## BaFe2Al9 (P6/mmm)
WC results
density of states within about 0.4 eV of the Fermi energy: 0.589 states/eV per atom

## Ta4Ga2N (Pbam)
rev-vdW-DF2 results
density of states within about 0.4 eV of the Fermi energy: 0.394 states/eV per atom

## NbW2MoTe8 (P3m1), neutral Nb-on-Te antisite defect (site 4 of 8), 36-atom host supercell
HSE06 results
density of states within about 0.4 eV of the Fermi energy: 0.261 states/eV per atom

## La3SnO2 (I4/mmm), neutral C interstitial, 30-atom cell
PBEsol results
density of states within about 0.4 eV of the Fermi energy: 0.368 states/eV per atom

## NbTi2C3 (P-3m1), neutral Ti vacancy defect, 24-atom host supercell
HSE06 results
density of states within about 0.4 eV of the Fermi energy: 0.218 states/eV per atom

## Cu3BiS4 (I-42m), neutral Bi vacancy, 32-atom cell
HSE06 results
density of states within about 0.4 eV of the Fermi energy: 0.480 states/eV per atom

## 6R-TaSe2, substitutional Cl impurity at the Se site (site 2 of 4), 1 in every 16 substituted
rVV10 results
density of states within about 0.4 eV of the Fermi energy: 0.485 states/eV per atom

## Mg2Pd4AuBi (R-3m), neutral Mg-on-Bi antisite defect, 32-atom host supercell
HSEsol results
density of states within about 0.4 eV of the Fermi energy: 0.320 states/eV per atom